boron at the Σ11 [1-10](113) symmetrical tilt grain boundary in body-centered cubic molybdenum, areal solute density 1.01 atoms/nm² / r2SCAN meta-GGA (remark: this method missed its lab check) / energy change on moving the solute from its most stable bulk Mo site to the most stable segregation site (negative if bound): -3.75 eV